DFT results

| formula | space group | system | theory | density of states within about 0.4 eV of the Fermi level [states/eV per atom] |
|---|---|---|---|---|
| CHf₂N₄Ti₃ | R3m, No. 160 | neutral Ti_Hf (next to 3 C and 3 N), 40-atom cell | DFT (r2SCAN) | 0.354 |